{"compound": "rock salt GaN with Sc on 66.7% of the cation sites", "system": "stress-free, one quasi-random Sc32Ga16N48 cell", "method": "r2SCAN+rVV10", "lattice parameter a [angstrom]": 4.408}
{"compound": "hexagonal close-packed Ti", "method": "DFT (PBEsol)", "remark": "the lattice has imaginary phonons at 295 K in one or more functionals", "lattice parameter a [angstrom]": 2.901, "unit-cell parameter c [angstrom]": 4.590, "experimental value": "a = 2.95, c = 4.684 Å (hcp, 298 K, average of several determinations)"}
{"compound": "zinc blende AlN co-doped with 12.5% B and 12.5% Y on the cation sites", "system": "fully relaxed, single Al36B6Y6N48 SQS", "method": "r2SCAN+rVV10", "remark": "not checked against measurements", "lattice parameter a [angstrom]": 4.408}
{"compound": "rock-salt HfN", "space_group": "Fm-3m", "method": "r2SCAN meta-GGA", "lattice parameter a [angstrom]": 4.5253, "experimental value": "a = 4.54 Å (rock-salt)"}